Simulation summary

| formula | system | theory | remark | log10 of the site-normalized net reaction rate in s⁻¹ at 150 °C, with competing channels neglected | log10 of the site-normalized net reaction rate in s⁻¹ at 250 °C, with competing channels neglected | log10 of the site-normalized net reaction rate in s⁻¹ at 350 °C, with competing channels neglected | log10 of the site-normalized net reaction rate in s⁻¹ at 450 °C, with competing channels neglected |
|---|---|---|---|---|---|---|---|
| amorphous HfO₂ with 6.7 OH per 100 Å² of surface | reaction Si2H6 → SiH3* + SiH3*, 10 Pa gas pressure, 1.19 nm² cell | transition-state theory on HSE06-D3(BJ)//r2SCAN+rVV10 | r2SCAN+rVV10 missed its lab check on sticking probabilities; one patch of a glass that a learned potential made; other bonds change too; the product can fall back, so it assumes a further step that takes 1 s; with estimated vibrations | -4.5 | -6.2 | -7.4 | -8.2 |